{"formula": "amorphous InGaZnO4", "case": "Ga atom (bonded to 4 O at 1.83 to 1.93 Å), defect-free, quenched sample 7", "xc": "r2SCAN with semicore states", "remark": "such values missed their lab check; a learned potential made the glass; the sign means little, as η is near 1", "⁷¹Ga quadrupolar coupling constant C_Q [MHz]": 23.2}